Q: What does r2SCAN meta-GGA give for the (001) face of Ag1 Ga1 O1 S1 (space group P21/c, no. 14) (t_film = 5.8 Å)?
A: The computed electronic band gap is 2.3 eV.

Task: estimate the DFT (PBEsol) result for a neutral O vacancy (site 7 of 8) in MgFe2P2O8 (space group P1) (26-atom cell).
Answer: maximum host-atom displacement 0.188 Å